Computed values

DFT (PBEsol) predicts that Ga_{Ge} in thortveitite-type Sc2Ge2O7 (on 1 of 6 sublattice sites) has a substitution energy of 2.06 eV.